In4GeS3 (space group I4/mmm, #139), (100) facet, 5.6 Å film
functional: BEEF-vdW
remark: doubtful: it includes the strain energy of another functional's geometry
surface formation energy: 0.24 J/m^2

ilmenite-type zinc metastannate, (10-11) facet, 8.7 Å film
functional: HSE
surface formation energy: 1.70 J/m^2

KCaAs (space group P4/nmm, #129), (100) facet, 7.6 Å film
functional: HSE
surface formation energy: 0.52 J/m^2

La3NOS2 (space group C2/m, #12), (100) facet, 7.8 Å film
functional: HSE
surface formation energy: 1.26 J/m^2

Fe3N2 (space group Pnma), (100) surface, 8.5 Å film
functional: HSE
remark: doubtful: it includes the strain energy of another functional's geometry
surface formation energy: 1.51 J/m^2

NiAu (space group P4/nmm, #129), (001) facet, 20.8 Å film
functional: EAM (force field)
surface formation energy: 1.05 J/m^2

LaPt (space group Fm-3m, #225), (110) facet, 8.4 Å film
functional: r2SCAN+SOC
surface formation energy: 1.07 J/m^2

Ti4AuC2As (space group P-6m2, #187), (11-20) facet, 7.7 Å film
functional: PET-OMat-S (machine-learned potential)
surface formation energy: 1.94 J/m^2